Calculated properties

At the r2SCAN+D3(BJ) level, Al replacing Ga (Al_Ga) in trigonal Bi1 Ga1 O6 Te1 [No. 149] (1 in every 6 substituted) shows an energy of substitution of -3.09 eV.

According to HSE06, the (112̄0) facet of trigonal In1 Sb1 Sn1 [No. 156] (4.3 Å thick film) has an E_vac − E_VBM of 4.31 eV.

At the BEEF-vdW level, Ta3NbCr8 [P-4m2] (remark: doubtful: it includes the strain energy of another functional's geometry) shows an enthalpy of formation of -0.08 eV/atom.

According to r²SCAN, the neutral Cd vacancy (V_Cd) in monoclinic Cd2 Hg1 O3 [No. 8] (30-atom simulation cell) has a total magnetization of the cell of 2 μB and a maximum spin magnetic moment on a single atom of 0.316 μB.

At the optB88-vdW level, the (101̄0) facet of hexagonal Cu3 Ir1 [No. 194] (13.4 Å thick film) (remark: doubtful: it includes the strain energy of another functional's geometry) shows a surface energy per unit area of 2.09 J/m^2.

At the r2SCAN+D3(BJ) level, Bi replacing Hg (Bi_Hg) in triclinic Cd2 Hg1 S3 [No. 1] (1 in every 6 substituted) shows a computed maximum gap around the Fermi energy of 1.222 eV and a computed energy gap between occupied and unoccupied states of 0.000 eV.

At the r2SCAN+rVV10 level, Au replacing Ag (Au_Ag) (site 1 of 2) in tetragonal Ag2 As1 Cu1 S4 [No. 82] (1 in every 8 substituted) shows an energy of substitution of 0.68 eV.

At the MS0 level, orthorhombic Hf1 In2 Mg2 Zr3 [No. 69] (remark: doubtful: it includes the strain energy of another functional's geometry) shows an E_mix (ref. MgZr₂In and MgHf₂In, both P4/mmm) of -0.617 meV per atom.

At the r2SCAN+rVV10 level, monoclinic Fe1 Ni8 Pt3 [No. 10] shows an electronic DOS in a window of about ±0.4 eV centered on the Fermi energy of 0.965 states/eV per atom, a spin polarisation of the electronic states near the Fermi level of -66.07 % and a maximum spin magnetic moment on a single atom of 3.291 μB.

At the r²SCAN level, the (100) facet of monoclinic C2 Hf4 N3 Zr1 [No. 12] (9.3 Å thick film) shows an electronic DOS in a window of about ±0.2 eV centered on the Fermi energy of 0.316 states/eV per atom.

At the OFR2 level, cubic Er1 Pd2 Sn1 [No. 225] shows an electronic DOS in a window of about ±0.2 eV centered on the Fermi energy of 2.183 states/eV per atom, a ⟨v_F⟩ of 1.433 10⁵ m/s, a spin polarisation of the electronic states near the Fermi level of -79.56 % and a maximum spin magnetic moment on a single atom of 2.695 μB. Measurements on it find an ordered moment of 5.7 μB (L2_1 (Heusler), for Er).

According to r²SCAN, tetragonal Ni1 Pd9 Sn2 [No. 123] (remark: not the ground state; doubtful) has a C33 of 211.2 GPa, a C44 of 75.78 GPa and a ν_H of 0.376.

At the r²SCAN level, trigonal Co1 Cs2 F1 S2 [No. 164] shows a computed maximum gap around the Fermi energy of 1.332 eV and a computed energy gap between occupied and unoccupied states of 1.332 eV.

According to mBEEF, the neutral Ti vacancy (V_Ti) (site 1 of 3) in trigonal Al2 C2 Cr1 Ti3 [No. 156] (32-atom simulation cell) (remark: doubtful) has a total magnetization of the cell of 4.379 μB.

At the mBEEF level, the (110) facet of tetragonal Au1 Mg1 Y2 [No. 123] (12.9 Å thick film) shows an electronic DOS in a window of about ±0.2 eV centered on the Fermi energy of 0.853 states/eV per atom.

At the HSE06 level, a neutral S-on-Pb antisite (site 2 of 3) in Pb3SnSSe3 [P1] (32-atom cell) shows an avg. 1NN radial relaxation around the defect (+ outward, − inward) of 0.018 Å and a max. displacement of host atoms of 0.428 Å.

According to HSE06, a neutral S self-interstitial (Sᵢ) in rhombohedral S7 Se1 Sn3 Ti1 [No. 160] (24-atom supercell, elemental reference states) (remark: doubtful: it includes the strain energy of another functional's geometry) has a defect formation enthalpy ΔH_f of 1.04 eV.

At the PBEsol level, the neutral Ce vacancy (V_Ce) in cubic CeO₂ (48-atom simulation cell) shows an avg. 1NN radial relaxation around the defect (+ outward, − inward) of 0.098 Å and a max. displacement of host atoms of 0.098 Å.

At the v2-sregTM level, a neutral S vacancy (site 3 of 5) in a sheet of Hf2TiS5Se (27-atom cell) shows a total magnetization of the cell of 2 μB and a maximum spin magnetic moment on a single atom of 0.429 μB.

At the r2SCAN-L level, monoclinic N3 Ti2 V1 [No. 11] shows an electronic DOS in a window of about ±0.4 eV centered on the Fermi energy of 0.524 states/eV per atom.

According to HSE06, Tl2ZrBr6 [C2/m] has a computed lowest direct bandgap of 3.728 eV and a hole conductivity effective mass (directional harmonic mean) of 1.521 m₀.

According to r²SCAN, monoclinic Hg1 Mg1 Se1 Te1 [No. 6] has a mean atomic volume of 31.1 Å3/atom.

At the HSE06 level, Hf replacing Zn (Hf_Zn) in Te1 Zn1 (1 in every 16 substituted) shows a computed maximum gap around the Fermi energy of 1.611 eV, a computed energy gap between occupied and unoccupied states of 0.492 eV, a total magnetization of the cell of 2 μB and a maximum spin magnetic moment on a single atom of 1.091 μB. In the lab, undoped Te1 Zn1 (cubic, F-43m) shows a band gap of 2.26 eV (300 K).

At the r²SCAN level, the neutral Sb vacancy (V_Sb) (4-fold site) in tetragonal Ca2 In1 Pd4 Sb3 [No. 115] (30-atom simulation cell) shows an electronic DOS in a window of about ±0.4 eV centered on the Fermi energy of 0.492 states/eV per atom.

According to MACE-MPA-0 (machine-learned potential), tetragonal Ca2 Pb2 S3 Te1 [No. 139] has a transverse sound velocity v_t of the polycrystalline aggregate of 1.924 km/s and a Debye temperature from elastic constants of 211.8 K.

At the r2SCAN+D3(BJ)-ATM level, the (110) surface of Zr4PdAu [P4/mmm] (9.3 Å film) shows a work function of 3.70 eV.

According to optB88-vdW, Hf substituting for Zr (14-fold site) in Zr3AlN [Cmcm] (1 in 18) (remark: doubtful: it includes the strain energy of another functional's geometry) has an energy of substitution of 0.01 eV.

According to HSE06, tetragonal Ag1 Au1 Mn1 [No. 107] has an electronic DOS in a window of about ±0.2 eV centered on the Fermi energy of 0.295 states/eV per atom, a spin polarisation of the electronic states near the Fermi level of -20.92 % and a maximum spin magnetic moment on a single atom of 4.351 μB.

According to LDA, a nanosheet of 1T-CaI₂ (1L) has a hole conductivity effective mass (directional harmonic mean) of 0.560 m₀.

At the N12 level, the (101̄0) facet of rhombohedral Cu2 Ir1 Sc4 Zn1 [No. 166] (6.6 Å thick film) (remark: doubtful: it includes the strain energy of another functional's geometry) shows a surface energy per unit area of 1.69 J/m^2.

According to HSE06, the (110) facet of tetragonal In2 La3 Zn1 [No. 123] (8.0 Å thick film) has a work function of 3.23 eV.

According to r2SCAN+D3(BJ), a neutral Nb-on-W antisite in Nb6WAl [Pm-3] (32-atom cell, from the pure elements) has a defect formation enthalpy ΔH_f of 0.16 eV.